Formula	Functional	Interface separation energy [J m-2]	Shortest film–substrate distance [Å]	Interface dipole [eV]
Pna21 ZnGeN2(010) on Pna21 CdP2(100)	r2SCAN+rVV10	1.39	1.71	0.633